Calculated properties

rhombohedral cesium magnesium chloride (R-3m) by SevenNet-0 (machine-learned potential) => V/N 29 Å³/atom